Simulation summary

Calculations on ZnCd2AsI3 (Pm) with r2SCAN+rVV10 yield a shear modulus of 8 GPa and a Young's modulus of 22 GPa.